[PBEsol] Heusler LiAg2Sn, (110) slab, film thickness 9.3 Å: surface energy σ = 0.7 J/m²
[r2SCAN] 4H-ZnSe [P6_3mc, #186], (10-10) slab, film thickness 3.5 Å: surface energy σ = 0.3 J/m² [experimental value: ZnSe (F-43m): surface energy 0.6 J/m² ((110) face, fracture energy, fracture experiments)]
[PET-MAD-S 1.6+D3(BJ) (machine-learned potential)] I2 Sr1 [Pnma, #62], (001) slab, film thickness 4.3 Å: surface energy σ = 0.3 J/m²
[PET-OMat-S (machine-learned potential)] Pb5Se3Te2 [C2/m], (100) surface, 6.4 Å film: surface energy σ = 0.4 J/m²
[PBEsol] brookite TiO2, (010) slab, film thickness 4.6 Å: surface energy σ = 0.8 J/m² [experimental value: TiO2 (brookite, Pbca): mean surface energy 1 J/m² (calorimetry)]
[PBEsol] Cr1 Cu1 Se2 [R3m, #160], (11-20) slab, film thickness 5.5 Å: surface energy σ = 0.6 J/m²
[PBEsol] TiSiC2 [P3m1], (11-20) surface, 9.7 Å film: surface energy σ = 2.0 J/m²
[MACE-MPA-0 (machine-learned potential)] Si1 W1 Zr1 [Ima2, #46], (010) slab, film thickness 12.5 Å: surface energy σ = 2.6 J/m²
[PBEsol] wolframite-type MgWO4 [P2/c], (010) surface, 11.5 Å film (remark: doubtful: it includes the strain energy of another functional's geometry): surface energy σ = 0.7 J/m²
[PBE] Li1 Mg1 Sn1 [F-43m, #216], (110) slab, film thickness 9.0 Å (remark: doubtful: it includes the strain energy of another functional's geometry): surface energy σ = 0.4 J/m²
[rSCAN] cubic AlSb, (110) slab, film thickness 17.6 Å (remark: doubtful: it includes the strain energy of another functional's geometry): surface energy σ = 0.6 J/m²
[PBEsol] BaAg2S2 [P-3m1], (11-20) surface, 8.8 Å film (remark: doubtful: it includes the strain energy of another functional's geometry): surface energy σ = 0.5 J/m²